Simulation summary

Within DFT-PBE, Fe₂RuScO₆ in R3 is found to have a net spin moment of 0.1 μ_B/atom.
CrCoO₄ in Pnma was studied in revTPSS, where its net spin moment equals 0.2 μ_B/atom.
Within DFT-PBE, IrK₂F₆ in P-3m1 is found to have a net spin moment of 0.1 μ_B/atom.
cubic VSrO₃ ((111)-layered antiferromagnetic order) was studied in DFT-PBE (remark: doubtful), where its net spin moment equals 0.0 μ_B/atom.
Within rSCAN, FeP in Pnma (constrained to the FeAs lattice) is found to have a net spin moment of 0.0 μ_B/atom.
VW2NbS8 in P3m1 (+0.75% biaxial strain in the (0001) plane) was studied in PBE+D3(BJ), where its net spin moment equals 0.1 μ_B/atom.
Ru₂SrBaO₆ in Imm2 (under 5 GPa) was studied in rev-vdW-DF2, where its net spin moment equals 0.3 μ_B/atom.
Fe₁₁ReY in Imm2 was studied in DFT-PBE, where its net spin moment equals 1.6 μ_B/atom.